Computed values

We ran r2SCAN+rVV10 on Ta2CTeS in P3m1, trigonal and found that its permittivity at 633 nm (ε1) is 7.6 and its permittivity at 633 nm (ε2) is 9.8.